First-principles data

formula, space group, system, functional, remark, result
NbRhPtCu, I-4m2, "Fe substituting for Pt, 1 in 8", r2SCAN meta-GGA, -, cell length a 3.924 Å; unit-cell parameter c 7.480 Å; mean dopant–neighbour distance over the 12 closest atoms 2.701 Å; relative change in mean atomic volume -0.543 %
HfCo6Ga5, Cmmm, "(010) surface plane, film 18.3 angstroms in thickness", HISS, -, average DOS within approximately ±0.2 eV of the Fermi level 0.225 states/eV per atom; spin polarization near the Fermi level -12.07 %; largest atomic spin magnetic moment 1.865 Bohr magnetons
NaAg3HfS4, P-43m, "neutral Ag_S defect, 36 atoms per supercell, pure elements as reference", r2SCAN meta-GGA, -, energy of formation 4.47 eV
SbTeSe, C2/m, "(100) surface plane, film 12.5 angstroms in thickness", HSE06 hybrid DFT, -, work function Φ 5.64 eV
Zn4TeSe3, R-3m, -, rVV10, -, hole conductivity effective mass (directional harmonic mean) 0.396 m_0; arithmetic mean of the Voigt and Reuss shear moduli 15.23 GPa; modulus of elasticity (Hill average) 38.70 GPa; elastic modulus C11 83.40 GPa; elastic modulus C12 28.81 GPa; elastic modulus C13 10.08 GPa
SnGe6, R-3m, -, DFT (PBEsol), -, average DOS within approximately ±0.4 eV of the Fermi level 0.072 states/eV per atom
ScZnIn2, -, "(001) film, about 7 Å thick ({0001} on the underlying hexagonal axes), with Hg for the outermost In", WC, -, average DOS within approximately ±0.2 eV of the Fermi level 0.582 states/eV per atom
211 MAX phase V2AlC, -, "Mg_V defect, 1 of 16 replaced", HSE06 hybrid DFT, -, substitutional energy 2.15 eV
MgAgSn, F-43m, "(110) surface plane, film 4.6 angstroms in thickness", r²SCAN+SOC, doubtful: it includes the strain energy of another functional's geometry, specific surface energy 0.79 J/m²
InGa3AsPSb2, I212121, -, B1WC, -, computed Eg 0.59 eV
HfZr4C4N, I4/mmm, "(110) surface plane, film 9.3 angstroms in thickness", HSEsol, -, computed Eg 0.00 eV
HfNb2Mo3, P4/mmm, "Ti_Nb defect, 1 of 8 replaced", r2SCAN meta-GGA, -, average DOS within approximately ±0.4 eV of the Fermi level 1.068 states/eV per atom
In6AlP5Sb2, R3m, "neutral V_P defect (site 5 of 5), 42 atoms per supercell", DFT (PBEsol), doubtful, total magnetization of the cell 0.339 Bohr magnetons; largest atomic spin magnetic moment 0.049 Bohr magnetons
ordered Hf0.6Zr0.4C, I4/mmm, -, DFT (PBEsol), -, average volume per atom 12.4 Å³/atom
ordered PdSe0.5S0.5, P42, -, PET-MAD-S 1.6 (machine-learned potential), -, formation enthalpy -0.42 eV/atom
TaIrO4, C2/m, "(100) surface plane, film 11.9 angstroms in thickness", HSE06 hybrid DFT, -, E_vac − E_VBM 7.30 eV
4H-GaSe, -, "Al_Se defect (site 3 of 4), 1 of 24 replaced", rVV10, "doubtful: the moment doesn't fit the electron count, so bands are partly filled on this k-mesh", computed energy of the lowest unoccupied state relative to the highest occupied state 0.000 eV
TaNbFe2B2, Amm2, "Ru substituting for Fe (next to 1 B, 4 Fe, 1 Nb and 4 Ta), 1 in 10", DFT (PBEsol), -, average DOS within approximately ±0.4 eV of the Fermi level 0.434 states/eV per atom; spin polarization near the Fermi level -10.03 %; total magnetization of the cell 18.51 Bohr magnetons; largest atomic spin magnetic moment 2.222 Bohr magnetons
AsOF, P21/c, "P_O defect, dopant: P, 12.5%", HSE06+D3(BJ), -, computed energy of the lowest unoccupied state relative to the highest occupied state 2.179 eV; total magnetization of the cell 1 Bohr magnetons; largest atomic spin magnetic moment 0.382 Bohr magnetons
PtInGa, F-43m, -, PET-OMat-S (machine-learned potential), -, average volume per atom 20.6 Å³/atom
calcium-intercalated graphite (CaC6), -, "(10-10) surface plane, film 6.2 angstroms in thickness", PBEsol+D3(BJ), -, work function Φ 3.20 eV
Cs2KI3, P-3m1, "(11-20) surface plane, film 10.5 angstroms in thickness", r²SCAN+D3(BJ)+SOC, -, specific surface energy 0.21 J/m²
Y2FeIr4P3, C222, "Au_Ir defect (site 2 of 3), 1 of 12 replaced", HSE06 hybrid DFT, -, average DOS within approximately ±0.4 eV of the Fermi level 0.241 states/eV per atom; spin polarization near the Fermi level 0.02 %; total magnetization of the cell 8.488 Bohr magnetons; largest atomic spin magnetic moment 3.155 Bohr magnetons
Ba2Mg3AlGe4, P-4m2, "neutral Ba_i defect, 30 atoms per supercell, pure elements as reference", mBEEF, doubtful: it includes the strain energy of another functional's geometry, energy of formation 3.55 eV